Simulation summary

According to r2SCAN meta-GGA, In2TiF6 (space group C2/m) (remark: doubtful: it relaxed to a cell whose proportions differ from the given one's by over 8%) has a mean atomic volume of 18 A^3/atom.

At the DFT (PBEsol) level, WTi2Ru5 (space group Fmm2) (on the lattice of WMo2Ru5) (remark: doubtful) shows an intrinsic resistivity at 300 K of 103 uOhm cm.

At the PET-MAD-S 1.6 (machine-learned potential) level, HfNbW2C4 (space group Cmmm) shows a bulk modulus B of 288 GPa.

At the DFT (PBEsol) level, Sr2GeO4 (space group Ama2) (-3% (010) biaxial strain) (remark: without LO-TO splitting) shows a highest-frequency Γ mode without LO–TO splitting of 749 cm^-1.

At the HSE06 hybrid DFT level, KCdP (space group P-6m2) shows a theoretical minimum vertical band gap of 1.007 eV.

At the DFT-LDA level, HfPt2S2Se4 (space group C2/m) (remark: doubtful: the gap is so narrow that the bands may be inverted) shows a direction-averaged hole mass m_h (harmonic mean) of 0.383 m_0.

According to HSE06 hybrid DFT, Sn2Pb3Si3 (space group Cmm2) has a bulk modulus B of 48 GPa.

According to r2SCAN meta-GGA, Ga5AlSb6 (space group C222) has a m_e* of 0.04 m_0.

According to HSE06 hybrid DFT, AuGaSTe (space group I2_12_12_1) has an enthalpy of formation of -0.3 eV atom⁻¹.

According to MACE-MPA-0 (machine-learned potential), IrCu (space group Pm-3m) (remark: without LO-TO splitting) has a highest-frequency Γ mode without LO–TO splitting of 211 cm^-1.

According to HSE06 hybrid DFT, LaLuO3 (space group P-6m2) has a mean atomic volume of 20 A^3/atom.

At the HSE06 hybrid DFT level, InGaSe2 (space group I4/mcm) (in the unit cell of InGaTe2) shows a theoretical E_g of 0.8 eV.

According to r²SCAN+SOC, CuGaW2O6 (space group R3) (+0.8% (0001) biaxial strain) has a theoretical E_g of 0.0 eV.

According to HISS, Y2AgAuTe (space group P-6m2) (pressure: 6 GPa) has a theoretical E_g of 0.0 eV.

According to DD-r²SCANH+SOC, KRbH2F4 (space group I422) has a theoretical minimum vertical band gap of 13.02 eV.

According to BEEF-vdW, PbSn4S5 (space group R-3m) has a frequency of the lowest Γ-point optical mode (negative values denote imaginary frequencies) of -69.76 cm^-1.

According to r2SCAN meta-GGA, HfCuGa5 (space group P4/mmm) has an electronic density of states near the Fermi level (within about 0.2 eV) of 0.300 states/eV per atom.

According to r2SCAN meta-GGA, Pb4ZnCuO6 (space group C2/m) (remark: without LO-TO splitting) has a highest-frequency Γ mode without LO–TO splitting of 590 cm^-1.

According to WC, KRbLi2ZrTe4 (space group P2) has an enthalpy of formation of -1.0 eV atom⁻¹.

According to r²SCAN+SOC, Cu2CdSnS2Te2 (space group Fmm2) (pressure: 0.5 GPa) (remark: doubtful: the gap is so narrow that the bands may be crossed or inverted) has a theoretical E_g of 0.0 eV.

At the PET-OMat-S (machine-learned potential) level, Ga4C3 (space group R-3m) shows a mean atomic volume of 13 A^3/atom.

At the Stillinger-Weber (force field) level, HgZn7S8 (space group P3m1) (remark: without LO-TO splitting) shows a highest-frequency Γ mode without LO–TO splitting of 468 cm^-1.

According to PET-OMat-S (machine-learned potential), LaAlSe2 (space group Pmn2_1) has a mean atomic volume of 25 A^3/atom.

At the r2SCAN meta-GGA level, Mg2Y (space group P6/mmm) shows an intrinsic resistivity at 300 K of 20 uOhm cm.